Calculated properties

tetragonal intermetallic PtNi3Al4 in I4/mmm, #139, neutral antisite Ni on the Pt sublattice (NiPt), 32-atom supercell, referenced to the pure elements by GGA-PBEsol => formation energy 0.6 eV
trigonal Th2NAsO in P3m1, #156, neutral N vacancy (VN), periodic cell with 30 atoms by HSE06 hybrid DFT => theoretical energy separation between the highest filled and lowest empty states 0.000 eV, net spin magnetic moment per cell 1 μ_B, maximum spin magnetic moment on a single atom 0.059 μ_B
DySI in Pmmn, sheet, 1 layer by BEEF-vdW (remark: not the ground state) => maximum spin magnetic moment on a single atom 4.700 μ_B
monoclinic W2O3I4 in C2/m, #12 by r2SCAN+rVV10 => average interlayer spacing 8.217 Å
tetragonal SrYSe2F(101) surface in P4/nmm, #129, thickness t = 7.8 Å by r2SCAN meta-GGA => E_vac − E_CBM 2.5 eV
La2RhPtZn4 in Amm2, neutral La vacancy (17-fold site), 32-atom cell, from the pure elements by HSE06 hybrid DFT (remark: doubtful: it includes the strain energy of another functional's geometry) => formation energy 3.6 eV
SnGeSSe3 in P3m1, In substituting for Ge (next to 6 Se), 1 in 6 by r2SCAN+D3(BJ) => a-axis lattice constant 3.682 Å, cell length c 24.58 Å, average distance from the dopant site to its 6 nearest neighbors 2.728 Å, change in average atomic volume 1.335 %
cubic Ti4Fe4CoIr3In4 in P-43m, #215 by SevenNet-0 (machine-learned potential) => V/N 15 Å3/atom
boron monoarsenide, (110)-oriented slab, approximately 12 Å thick by HSE06 hybrid DFT => E_vac − E_CBM 4.7 eV
tetragonal intermetallic Ca2Rh4InGa3 in P-4m2, #115 by r2SCAN meta-GGA => a-axis lattice constant 4.338 Å, cell length c 10.01 Å
triclinic Na4In4As3P in P1, #1 by GGA-PBEsol (remark: doubtful: the gap is so narrow that the bands may be inverted) => hole effective mass mh* harmonically averaged over directions 0.390 m_0
Ta5W2VC8 in Cm, neutral Ta vacancy (site 1 of 5), 48-atom cell, from the pure elements by PET-MAD-S 1.6 (machine-learned potential) => formation energy 3.7 eV
tetragonal Sr3Co2O4Cl2 in I4/mmm, #139 by GGA-PBEsol => lowest Γ-point phonon frequency excluding acoustic modes (imaginary reported as negative) 74.99 cm⁻¹
hexagonal intermetallic CaMg6Zn6 in P6/mmm, #191 by AM05 => density of electronic states g(E) within roughly 0.4 eV on either side of the Fermi level 0.318 states/eV per atom
orthorhombic BaY2NiO5 (barium yttrium nickel oxide) in Immm, #71, (100) face, thickness t = 5.6 Å by HISS (remark: not the ground state) => net magnetization 0.2 Bohr magnetons per atom
BaNiO2 (barium nickel oxide), (100)-oriented slab, approximately 14 Å thick by HISS => theoretical bandgap energy 2.1 eV